Calculated properties

Compound, Space group, Theory, Result
KGeP, R3m, DFT-PBEsol, c13 15.68 GPa; c33 72.07 GPa; c44 21.84 GPa; isotropic Poisson ratio (VRH) 0.221; longitudinal acoustic velocity (polycrystalline average) 4.853 km s⁻¹; v_t (polycrystal) 2.903 km s⁻¹
KNaPH, P3m1, vdW-DF2, c13 4.28 GPa; c33 28.57 GPa; c44 3.61 GPa; isotropic Poisson ratio (VRH) 0.298; longitudinal acoustic velocity (polycrystalline average) 4.182 km s⁻¹; v_t (polycrystal) 2.243 km s⁻¹
Na₃ClBr₂, P3̄m1, DFT (LDA), c13 20.82 GPa; c33 40.66 GPa; c44 20.13 GPa; isotropic Poisson ratio (VRH) 0.273; longitudinal acoustic velocity (polycrystalline average) 3.877 km s⁻¹; v_t (polycrystal) 2.166 km s⁻¹
Al₇P₂AsSb₄, R3m, DFT-PBEsol, c13 33.90 GPa; c33 124.1 GPa; c44 29.16 GPa; isotropic Poisson ratio (VRH) 0.272; Vickers hardness H_V from an empirical formula 5.045 GPa; longitudinal acoustic velocity (polycrystalline average) 5.321 km s⁻¹
IrPd, P-6m2, HSE12, c13 208.5 GPa; c33 364.1 GPa; c44 19.45 GPa; isotropic Poisson ratio (VRH) 0.418; longitudinal acoustic velocity (polycrystalline average) 4.494 km s⁻¹; v_t (polycrystal) 1.684 km s⁻¹
Ti₂ZrNi, P4/mmm, DFT-PBEsol, c13 101.5 GPa; c33 168.1 GPa; c44 69.37 GPa; free-carrier plasma energy averaged over all directions 3.943 eV; in-plane Drude plasma frequency 4.089 eV; Drude plasma frequency for light polarized along c 3.633 eV
ScKTe₂, P3̄m1, DFT-PBEsol, c13 18.59 GPa; c33 62.87 GPa; c44 19.61 GPa; isotropic Poisson ratio (VRH) 0.254; longitudinal acoustic velocity (polycrystalline average) 3.634 km s⁻¹; v_t (polycrystal) 2.086 km s⁻¹
SrNi₂Si, R3̄m, hybrid DFT (HSE06), c13 29.43 GPa; c33 129.6 GPa; c44 17.15 GPa; isotropic Poisson ratio (VRH) 0.310; longitudinal acoustic velocity (polycrystalline average) 4.999 km s⁻¹; v_t (polycrystal) 2.622 km s⁻¹
HfTeH₂, R3m, DFT (r2SCAN), c13 36.16 GPa; c33 200.9 GPa; c44 47.76 GPa; isotropic Poisson ratio (VRH) 0.229; longitudinal acoustic velocity (polycrystalline average) 4.427 km s⁻¹; v_t (polycrystal) 2.625 km s⁻¹
Ba₂PtH₄, I4/mmm, BLYP+D3(BJ)-ATM, c13 22.50 GPa; c33 59.56 GPa; c44 6.08 GPa; isotropic Poisson ratio (VRH) 0.342; longitudinal acoustic velocity (polycrystalline average) 2.901 km s⁻¹; v_t (polycrystal) 1.422 km s⁻¹
Ca₃Se₂Te, P3̄m1, DFT (r2SCAN), c13 30.08 GPa; c33 82.01 GPa; c44 38.23 GPa; isotropic Poisson ratio (VRH) 0.223; longitudinal acoustic velocity (polycrystalline average) 4.768 km s⁻¹; v_t (polycrystal) 2.848 km s⁻¹
TiMoPt₆, P4/mmm, DFT-PBEsol, c13 222.5 GPa; c33 383.0 GPa; c44 140.9 GPa; maximum local spin moment 1.058 Bohr magnetons; isotropic Poisson ratio (VRH) 0.320; longitudinal acoustic velocity (polycrystalline average) 4.817 km s⁻¹
Mg2Zn3SSe4, R3m, DFT-PBEsol, c13 37.26 GPa; c33 103.1 GPa; c44 17.55 GPa; isotropic Poisson ratio (VRH) 0.334; longitudinal acoustic velocity (polycrystalline average) 4.561 km s⁻¹; v_t (polycrystal) 2.278 km s⁻¹
PdCu2In, P4/mmm, DFT (r2SCAN), c13 124.4 GPa; c33 158.0 GPa; c44 68.05 GPa; isotropic Poisson ratio (VRH) 0.357; longitudinal acoustic velocity (polycrystalline average) 4.491 km s⁻¹; v_t (polycrystal) 2.119 km s⁻¹
ordered SrMg₀.₅Zn₀.₅, P4/mmm, DFT-PBEsol, c13 19.37 GPa; c33 29.76 GPa; c44 22.41 GPa; isotropic Poisson ratio (VRH) 0.247; longitudinal acoustic velocity (polycrystalline average) 3.520 km s⁻¹; v_t (polycrystal) 2.041 km s⁻¹
KLaSnF6, P3, DFT-PBEsol, c13 34.40 GPa; c33 103.9 GPa; c44 23.94 GPa; isotropic Poisson ratio (VRH) 0.321; longitudinal acoustic velocity (polycrystalline average) 4.032 km s⁻¹; v_t (polycrystal) 2.072 km s⁻¹